Simulation summary

## CsRbFe₄As₄ (space group C2/m, No. 12), non-spin-polarized
PBE results
N(E) within ~0.2 eV of EF: 1.088 states/eV per atom

## Ga₂SbCl (space group P6̄m2, No. 187)
LDA results
N(E) within ~0.2 eV of EF: 0.236 states/eV per atom

## HgSb₃ (space group I4/mmm, No. 139), keeping the HgBi₃ lattice
r²SCAN results
remark: doubtful
N(E) within ~0.2 eV of EF: 0.526 states/eV per atom

## TaNbC₂ (space group P3m1, No. 156), keeping the TaNbN₂ lattice
r²SCAN results
N(E) within ~0.2 eV of EF: 0.626 states/eV per atom
⟨vF⟩: 4.314 10⁵ m/s

## calcium ruthenium trioxide (space group I4/mcm, No. 140), keeping the SrRuO₃ lattice
revPBE results
N(E) within ~0.2 eV of EF: 0.521 states/eV per atom
spin polarisation near the Fermi level: -46.20 %
largest local magnetic moment (spin contribution): 1.333 μB

## CdSnSTe (space group P4/mmm)
LDA results
N(E) within ~0.2 eV of EF: 0.174 states/eV per atom
⟨vF⟩: 7.981 10⁵ m/s

## NiAs-type titanium monoarsenide
PBE results
N(E) within ~0.2 eV of EF: 0.849 states/eV per atom
⟨vF⟩: 2.604 10⁵ m/s

## AgIn (space group Pm, No. 6)
r²SCAN results
N(E) within ~0.2 eV of EF: 0.289 states/eV per atom

## In3GaSb4 (space group P3m1)
SCAN results
remark: doubtful
N(E) within ~0.2 eV of EF: 0.026 states/eV per atom

## InScAsI (space group P6̄m2, No. 187), 1 GPa
vdW-DF-C09 results
N(E) within ~0.2 eV of EF: 0.519 states/eV per atom

## Mo₂RhPt (space group Pmm2, No. 25), +1.6% equibiaxial strain in (100)
RPBE results
N(E) within ~0.2 eV of EF: 0.922 states/eV per atom

## WVS₄, 2D slab, biaxial in-plane strain ε = +3%
PBE results
N(E) within ~0.2 eV of EF: 0.470 states/eV per atom
energy relative to the unstrained structure: 23.38 meV atom⁻¹
mean normal membrane stress (tension positive): 4.110 N/m

## FePdB₂ (space group Imma, No. 74)
PBE results
N(E) within ~0.2 eV of EF: 0.475 states/eV per atom
spin polarisation near the Fermi level: -47.78 %
largest local magnetic moment (spin contribution): 0.904 μB

## TiMoS₃Se (space group P3m1, No. 156)
PBE+D3(BJ) results
remark: doubtful
N(E) within ~0.2 eV of EF: 0.267 states/eV per atom

## A15 V₃Al
PBE results
N(E) within ~0.2 eV of EF: 1.945 states/eV per atom

## HfSnSO (space group P3m1, No. 156)
SCAN results
N(E) within ~0.2 eV of EF: 0.709 states/eV per atom
⟨vF⟩: 3.549 10⁵ m/s